{"formula": "interstitial O near the interface of a-SiO₂ on a-InGaZnO₄ (interface model 2)", "case": "6.3 Å into the amorphous InGaZnO4 from interface 2, bonded to 1 Ga + 1 In + 1 Zn at charge +2, bonded to 1 Ga + 1 In + 1 Zn at charge -2", "xc": "HISS", "remark": "one site in one model; the same calculation in HSE06 missed its lab check", "Fermi level above the amorphous InGaZnO₄ VBM at which charge states +2 and +1 have equal formation energy [eV]": 1.23}
{"formula": "Si on Al's site with added H near the interface of amorphous Al2O3 on amorphous InGaZnO4", "case": "0.9 Å into the amorphous Al2O3 from interface 1", "xc": "TASK", "remark": "one site in one model; one charge is only metastable; the passivant doesn't stay bonded at the defect; the same calculation in HSE06 missed its lab check", "Fermi level above the amorphous InGaZnO₄ VBM at which charge states +2 and +1 have equal formation energy [eV]": 5.11, "Fermi level above the amorphous InGaZnO₄ VBM at which charge states +2 and 0 have equal formation energy [eV]": 2.89}